Calculated properties

* MgAg contact to AlGaN$_2$ (0001): r2SCAN with HSE06 band edges (remark: this method failed its lab check) electron barrier height 2.26 eV, hole barrier height 1.92 eV
* WIr$_3$ contact to Ge (001): r2SCAN with HSE06 band edges (remark: this method failed its lab check) electron barrier height 0.66 eV, hole barrier height -0.01 eV